1. a bilayer of GaSe-type GaInSe2 (Se-In-Ga-Se from the bottom) on ZrSe2 sliding from AbC AccA to AbC BaaB stacking, sites lettered from the bottom, anions in capitals, strained to a common lattice: DFT-LDA (remark: not checked against measurements) peak shear stress between the layers when sliding away from AbC AccA stacking 413 MPa
2. parallel-stacked bilayer WS2 along the AbA BcB → AbA CaC sliding path, +4% in-plane biaxial strain, sites labeled bottom to top, uppercase for anions and lowercase for cations: rev-vdW-DF2 (remark: not checked against measurements) peak shear stress between the layers 502 MPa